Simulation summary

α-ZrSi, spin-orbit: if heavy
functional: r²SCAN
r2SCAN resistivity of a square wire of width 8 nm at 300 K, including any spin-orbit correction: 54.4 uOhm cm

ruthenium silicide Ru2Si (space group Pnma), spin-orbit: if heavy
functional: r²SCAN
r2SCAN resistivity of a square wire of width 8 nm at 300 K, including any spin-orbit correction: 35.0 uOhm cm

strontium gallium carbide SrGaC3 (space group P6/mmm), spin-orbit: if heavy
functional: r²SCAN
r2SCAN resistivity of a square wire of width 8 nm at 300 K, including any spin-orbit correction: 24.9 uOhm cm

Mg-Cu-Zn compound Mg2Cu3Zn (space group R-3m), spin-orbit: if heavy
functional: r²SCAN
r2SCAN resistivity of a square wire of width 8 nm at 300 K, including any spin-orbit correction: 13.7 uOhm cm

LiTi6C5O2 (space group R-3m), spin-orbit: if heavy
functional: r²SCAN
r2SCAN resistivity of a square wire of width 8 nm at 300 K, including any spin-orbit correction: 39.0 uOhm cm

Cs6SCl (space group C2/m)
functional: r²SCAN
r2SCAN resistivity of a square wire of width 8 nm at 300 K, including any spin-orbit correction: 65.2 uOhm cm
electron Drude lifetime τD at T = 300 K from r2SCAN, with spin–orbit correction if any: 37.2 fs
Ziman resistivity ρe-ph at T = 77 K (r²SCAN plus SOC correction, if any): 8.07 uOhm cm
r²SCAN intraband plasma frequency with spin-orbit coupling correction, if any: 1.96 eV
phonon-limited TCR at 300 K (r2SCAN, including any SOC correction): 0.338 % per K
resistivity anisotropy ρ_max/ρ_min: 2.77

lithium calcium nitride Li2CaN (space group P3m1), spin-orbit: if heavy
functional: r²SCAN
r2SCAN resistivity of a square wire of width 8 nm at 300 K, including any spin-orbit correction: 33.5 uOhm cm
density × phonon-limited electrical resistivity at 300 K: 44.5 μΩ cm g/cm³

scandium titanium nitride Sc7TiN8 (space group Fm-3m), spin-orbit: if heavy
functional: r²SCAN
r2SCAN resistivity of a square wire of width 8 nm at 300 K, including any spin-orbit correction: 41.8 uOhm cm